Simulation summary

formula; case; theory; remark; computed band gap (counting any defect levels) [eV]
Ti-doped t-Hf0.75Zr0.25O2 (P42/nmc, 3.12% Ti on cation sites); fully relaxed Hf23Zr8TiO64 supercell, one special quasi-random structure; DFT (PBEsol); not checked against measurements; 3.5